Simulation summary

* CaCu2CdZn2 [Cmmm]: r²SCAN magnetic moment per atom 0.00 Bohr magnetons per atom
* C15 HfZn2 [Fd-3m]: PBE magnetic moment per atom 0.25 Bohr magnetons per atom
* LiAlTeCl2 [Pmn2_1]: r²SCAN magnetic moment per atom 0.00 Bohr magnetons per atom
* Mg2SnAs2 [P-3m1]: HSE06 magnetic moment per atom 0.00 Bohr magnetons per atom
* HgPbBi [P3m1]: LDA magnetic moment per atom 0.00 Bohr magnetons per atom
* KNaV2O6 [R-3]: r²SCAN magnetic moment per atom 0.00 Bohr magnetons per atom
* TlIr2O4 [P2/m]: vdW-DF3-opt2 magnetic moment per atom 0.00 Bohr magnetons per atom
* PtGa2Se4 [P2/m]: r2SCAN+rVV10 magnetic moment per atom 0.00 Bohr magnetons per atom